First-principles data

formula	symmetry	system	method	result
KMgAs	P4/nmm	(100) surface, 9.2 Å film	DFT-PBE	conduction band minimum below the vacuum level 2.60 eV
ordered In<sub>0.25</sub>Ga<sub>0.75</sub>Se<sub>0.75</sub>S<sub>0.25</sub>	No. 156	-	PBE+D3(BJ)	lattice parameter a 3.784 Å; lattice parameter c 16.03 Å
(110) CuAl surface	No. 123	film 7.9 angstroms in thickness	DFT-PBE	work function φ 4.37 eV
ordered Ge<sub>0.9</sub>Si<sub>0.1</sub>	No. 8	Si<sub>i</sub><sup>0</sup> center, simulation box of 30 atoms	hybrid DFT (HSE06)	calculated occupied-unoccupied gap 0.000 eV